When Te2Nb2O9 (Fdd2) is calculated with MACE-MPA-0 (machine-learned potential) (remark: without LO-TO splitting), the highest zone-center phonon is 893 cm⁻¹.